Simulation summary

formula & case & functional & remark & result \\
\hline
the aqueous cleavage of the Ge-O bond of Ge(GeH3)3-OGeH3 (a cluster model of germanium's native oxide) by OH⁻ & 3 further explicit waters, etchant at 1 mol/L, associative path & r2SCAN-D4/SMD//B3LYP-D4 & this method missed its lab check & relative Gibbs energy of the pre-reactive complex (25 °C, separated reactants as zero) 26.8 kJ mol⁻¹; ΔG$_{TS1}$ referenced to the separate reactants (Ge–O bond making and H transfer, T = 25 °C) 30.4 kJ mol⁻¹; free energy of the adduct intermediate relative to the isolated reactants at 25 °C 33.9 kJ mol⁻¹; ΔG$_{PC}$ relative to isolated reactants (T = 25 °C) 8.7 kJ mol⁻¹ \\
aqueous Ge-O scission with the HF/H$_{3}$O⁺ pair as the etchant (GeF$_{3}$-OGe(OH)$_{3}$ cluster for GeO$_{2}$) & 3 additional explicit water molecules, 1 M preassociated etchant, associative pathway & r2SCAN-D4/SMD//B3LYP-D4 & this method missed its lab check & relative Gibbs energy of the pre-reactive complex (25 °C, separated reactants as zero) 25.7 kJ mol⁻¹; ΔG of the first intermediate (adduct) vs. separated reactants at 25 °C -10.9 kJ mol⁻¹; ΔG$_{TS2}$ (Ge-F bond forming + H transfer, T = 25 °C, relative to the free reactants) 10.9 kJ mol⁻¹; Gibbs energy ΔG of the 2nd intermediate (addition complex) relative to the infinitely separated reactants at 25 °C -44.7 kJ mol⁻¹; Gibbs free energy of the third intermediate (adduct) relative to the separated reactants at 25 °C -39.9 kJ mol⁻¹; free-energy change at 25 °C on going from the separated reactants to the fourth transition state (in which Ge–O breaks and H is transferred) -5.4 kJ mol⁻¹ \\
wet-etch step in which H$_{3}$PO$_{4}$ in water breaks the In-O bond of the In$_{2}$O$_{3}$ cluster model In(OH)F(H$_{2}$O)-OIn(OH)$_{2}$(H$_{2}$O) & 1 M etchant, 3 more waters treated explicitly, bond from the metal to the incoming group forms first & PBE0-D3(BJ)/SMD//B3LYP-D4 & this method missed its lab check; includes the metal's uptake of water; the metal may hold too few waters; forms with a further bridge, which can be much lower, were left out & relative Gibbs energy of the pre-reactive complex (25 °C, separated reactants as zero) -81.1 kJ mol⁻¹; Gibbs energy of activation Δ‡G for TS1 measured from the isolated reactants (formation of the In-O bond, 25 °C) -66.9 kJ mol⁻¹; Gibbs energy with respect to the infinitely separated reactants of the intermediate with the bond intact and a new group other than water coordinated to the metal at 25 °C -102.3 kJ mol⁻¹; relative free energy of TS2 at 25 °C (In-O cleavage, separated reactants taken as zero) -64.3 kJ mol⁻¹; ΔG$_{PC}$ relative to isolated reactants (T = 25 °C) -77.7 kJ mol⁻¹ \\
breaking of the Si-O bond of Si(OH)$_{2}$F-OH with HF as the aqueous etchant & 3 additional explicit water molecules, 1 M etchant, associative mechanism & ωB97M-V/C-PCM//B3LYP-D4 & this method missed its lab check & relative Gibbs energy of the pre-reactive complex (25 °C, separated reactants as zero) 18.9 kJ mol⁻¹; ΔG‡(TS1) relative to separated reactants (Si–F formation + 2 H transfers, 25 °C) 47.1 kJ mol⁻¹; ΔG of the first intermediate (adduct) vs. separated reactants at 25 °C 32.8 kJ mol⁻¹; Gibbs energy ΔG of the 2nd intermediate (addition complex) relative to the infinitely separated reactants at 25 °C 13.8 kJ mol⁻¹; Gibbs free energy change from the isolated reactants to transition state 3 (silicon–oxygen bond scission) at 25 °C 19.2 kJ mol⁻¹; ΔG$_{PC}$ relative to isolated reactants (T = 25 °C) -2.1 kJ mol⁻¹ \\